- a free-standing (111) film of 5 cation layers cut from non-polar orthorhombic (Pbcn) HfO2, indexed on a 4.9 × 5.7 × 5.2 Å cell, bare: one-shot HSE06 on r2SCAN+rVV10 orbitals and geometries (remark: not checked against measurements; the k-mesh can miss a band edge) E_vac − E_VBM averaged over both surfaces 7.79 eV, Eea averaged over the two sides 2.06 eV, theoretical VBM–CBM gap (counting any surface states) 5.73 eV
- disilicon dinitride oxide (space group Cmc21, No. 36), zinc substitutional on silicon, spin state with total moment 2 μB for defect charge 0 and 1 μB for defect charge -1, metastable form of the defect at charge -1: HSE06 hybrid DFT ΔQ in the one-dimensional configuration coordinate diagram (0/-1) 1.39 amu^½ Å, maximum atomic displacement between charge states 0 and -1 0.13 Å
- the Mo adatom on Mo/Si-terminated A15 Mo3Si(100), ideal cut, lowest-energy termination: r2SCAN meta-GGA (remark: not checked against measurements) Vineyard attempt frequency (along the faster of two perpendicular surface axes) 0.85 THz, magnitude of the saddle's imaginary frequency (along the faster of two perpendicular surface axes) 0.5 THz
- layered hexagonal (held flat) AlN with Zn on 8.33% of the cation sites and Si on 8.33% of the cation sites, clamped to the wurtzite phase's (0001) plane at -3% biaxial strain, one quasi-random Al40Zn4Si4N48 cell: HSE06 on r2SCAN+rVV10 geometries (remark: not checked against measurements) total energy relative to the wurtzite-structure film 688.5 meV per formula unit
- clean Mo(110), H2 adsorbed on a full inhibitor layer of acetic acid (bound by AcOH → C2H3O* + O* + ½ H2; 3.9 per nm²), lateral cell area: 1.54 nm²: rev-vdW-DF2//r2SCAN+rVV10 (remark: r2SCAN+rVV10 missed its lab check on layers' densities and losses) adsorption energy for molecular (undissociated) adsorption, negative if favourable -0.08 eV
- zincite (zinc(II) oxide), arsenic substitutional on oxygen, defects of charge -1 at 1 × 10²⁰ cm⁻³, no scattering by free electrons or holes: PBEsol (partly with r2SCAN force constants) + T-matrix and Boltzmann transport (remark: the same calculation in r2SCAN missed its lab check on dopants that give free carriers; the defect's scattering is probably a little low) mean phonon-defect scattering rate at 1.5 THz (force-constant perturbation only) 9.6 ns⁻¹, mean phonon-defect scattering rate at 2 THz (force-constant perturbation only) 63 ns⁻¹, mean phonon-defect scattering rate at 3 THz (force-constant perturbation only) 63 ns⁻¹, mean phonon-defect scattering rate at 4 THz (force-constant perturbation only) 65 ns⁻¹
- silicon (space group Fd-3m, No. 227), compressive loading in the [110] direction, uniaxial stress state: RPBE (remark: not checked against measurements) ideal compressive strength (first maximum of the true stress) 21.5 GPa, nominal compressive strain at the stress maximum 14 %
- SiCl2N(C(CH3)(NCH3))(CH3) on the Ni-terminated δ-Ni2Si(100) surface (b < a < c): rev-vdW-DF2 sum of net atomic Bader charges over the adsorbate -0.10 e, adsorption-induced work function change at a coverage of one adsorbate per 1.05 nm² -0.83 eV, harmonic ν_max of the adsorbate 3062 cm^-1
- C segregant at the N-terminated Cu(111)/WC-type TaN(0001) coincidence interface, one impurity atom per 0.66 nm², near-coincidence match of 4:3 surface cells, in-plane rotation 30°, misfit accommodated by straining TaN -0.6% and -0.6%: r2SCAN meta-GGA (remark: this method missed its lab check; an idealized interface, with no sites tried inside the TaN; the fracture surfaces are metastable) ΔW_sep per solute atom (Rice-Wang), solute on the Cu fracture surface, negative for embrittlement 0.05 eV, Δ(2γ_int), solute on the Cu fracture surface 0.01 J/m^2
- H-transfer step from adsorbed CH3NCCH to the Ru(10-11) surface, CH3NCCH* → CH2NCCH* + H*: harmonic transition-state theory on rev-vdW-DF2 (remark: this method missed its lab check on barriers) log10 of the forward rate constant in s⁻¹ at 200 °C 6.0, log10 of the forward rate constant in s⁻¹ at 300 °C 7.1, log10 of the forward rate constant in s⁻¹ at 400 °C 8.0, log10 of the reverse reaction rate per site in s⁻¹ at unit coverages and 300 °C 6.7
- Mg + Mo system (two neutral atoms in free space), lowest state found, E(AB) − E(A) − E(B): scalar-relativistic MP2 (remark: not checked against measurements) interaction energy at a separation of 1.3 Å 29.13 eV, interaction energy at a separation of 1.4 Å 19.91 eV, interaction energy at a separation of 1.5 Å 14.05 eV, interaction energy at a separation of 1.6 Å 10.29 eV, interaction energy at a separation of 2 Å 2.676 eV, interaction energy at a separation of 2.2 Å 1.038 eV
- PF3 adsorbate on Si-terminated RhSi(011) with the MnP structure (lattice axes b < a < c): detailed balance with unit sticking on r2SCAN+rVV10//rev-vdW-DF2 (remark: the same calculation in rev-vdW-DF2 missed its lab check on binding energies) desorption rate constant at 200 °C, log10(k/s⁻¹) 1.9, desorption rate constant at 300 °C, log10(k/s⁻¹) 4.4, desorption rate constant at 400 °C, log10(k/s⁻¹) 6.1